With RPBE, we obtain for P at the Σ11 (113)[1-10] symmetric tilt grain boundary of fcc Ir (solute coverage of one atom per 0.86 nm²) (remark: only its sign in r2SCAN was checked against measurements) a Rice-Wang ΔW_sep per solute, most favorable free-surface site on either side of the fracture (< 0 embrittling) of -2.78 eV.
Calculations on N at the Ir(111)/TiN(001) coincidence interface (Γ = 1/1.02 atoms/nm², 16:11 interface supercell, twisted by 4.3°, TiN lattice strained 3.6% and 0.3%) with RPBE (remark: the same calculation in r2SCAN missed its lab check; an idealized interface, with no sites tried inside the TiN) yield a Rice-Wang change in cleavage work per impurity atom (negative when embrittling), impurity left on the Ir side of the cleaved interface of -1.14 eV.
With RPBE, we obtain for B at the Mo(110)/TiN(111) coincidence interface with N-terminated TiN (Γ = 1/0.98 atoms/nm², 14:13 interface supercell, twisted by 0.8°, TiN lattice strained 0.2% and -2.7%) (remark: the same calculation in r2SCAN missed its lab check; an idealized interface, with no sites tried inside the TiN; the fracture surfaces are metastable) a Rice-Wang embrittlement energy per solute atom, signed negative for embrittlers and positive for cohesion enhancers, solute ending up on the TiN fracture surface of -2.28 eV.
Calculations on S dopant at the coincidence-site-lattice interface between Ir(111) and two stacked graphene sheets (one solute in every 0.83 nm², 13:16 surface cells coincident, 13.9° twist, graphene lattice strained by -0.5% and -0.5%) with r2SCAN+rVV10 (remark: the same calculation in r2SCAN missed its lab check; an idealized interface, with no sites tried inside the graphene) yield a Rice–Wang ΔW_sep per solute atom (solute on the graphene fracture surface, < 0 if embrittling) of 3.65 eV and a change in the work of separation per area (solute on the graphene fracture surface) of 0.71 J/m².
With RPBE, we obtain for Cu at the (11-21)[1-100] symmetric tilt grain boundary in hcp Ru (one solute atom per 0.84 nm²) (remark: only its sign in r2SCAN was checked against measurements) a Rice-Wang ΔW_sep per solute, most favorable free-surface site on either side of the fracture (< 0 embrittling) of -0.93 eV.
With DFT (PBEsol), we obtain for S impurity at the fcc Cu Σ9[1-10](111)/(-1-15) asymmetric tilt grain boundary (solute coverage of one atom per 1.00 nm²) (remark: only its sign in r2SCAN was checked against measurements) a Rice-Wang ΔW_sep per solute, most favorable free-surface site on either side of the fracture (< 0 embrittling) of -2.01 eV.
Calculations on Co at the coincidence interface of Cu(111) with Ti(0001) (one solute atom per 0.66 nm², matched at 4:3 surface cells, rotated by 30°, Ti strained by -0.6% and -0.6%) with DFT (PBEsol) (remark: the same calculation in r2SCAN missed its lab check; an idealized interface, with no sites tried inside the Ti; the conductor would break within itself first) yield a Rice-Wang change in cleavage work per impurity atom (negative when embrittling), impurity left on the Cu side of the cleaved interface of 0.63 eV.
Calculations on interstitial O at the Σ5 (310)[001] symmetric tilt grain boundary in fluorite CoSi2 (solute coverage of one atom per 0.89 nm²) with DFT (r2SCAN) (remark: not checked against measurements; the host has moments that may be an artifact; the fracture surfaces are metastable) yield a change in Griffith work of interfacial separation per solute atom (Rice-Wang, negative if embrittling), solute kept at the site where cleavage finds it of -0.70 eV, a Δ(2γ_int), solute left at its as-cleaved site of -0.13 J m⁻² and a free-surface segregation energy from an interstitial site in bulk CoSi2 (negative if bound), solute left where the cleavage finds it of -2.20 eV.